Computed values

crystal; symmetry; case; theory; result
NbMgSc; P4/nmm; spin-orbit: if heavy; r2SCAN meta-GGA; "logarithmic moment ω_log of the Eliashberg spectral function at the r2SCAN level, after any spin-orbit correction 16.8 meV; clean-limit London penetration depth (r2SCAN, with any spin-orbit correction) 73 nm; clean-limit coherence length (r2SCAN, with any SOC correction) 333 nm; relative spread of the superconducting gap over the Fermi surface (r2SCAN, with any SOC correction) 200 %; λ⟨ω²⟩ (r2SCAN, with any SOC correction) 170 meV²"
BaCd4Ge2; P42/mnm; spin-orbit: if heavy; r2SCAN meta-GGA; "logarithmic moment ω_log of the Eliashberg spectral function at the r2SCAN level, after any spin-orbit correction 7.4 meV; clean-limit London penetration depth (r2SCAN, with any spin-orbit correction) 72 nm; clean-limit coherence length (r2SCAN, with any SOC correction) 129 nm; relative spread of the superconducting gap over the Fermi surface (r2SCAN, with any SOC correction) 29 %; λ⟨ω²⟩ (r2SCAN, with any SOC correction) 83 meV²"
Ti2Sc2N3; R-3m; spin-orbit: if heavy; r2SCAN meta-GGA; "logarithmic moment ω_log of the Eliashberg spectral function at the r2SCAN level, after any spin-orbit correction 34.1 meV; clean-limit London penetration depth (r2SCAN, with any spin-orbit correction) 85 nm; clean-limit coherence length (r2SCAN, with any SOC correction) 1549 nm; λ⟨ω²⟩ (r2SCAN, with any SOC correction) 578 meV²"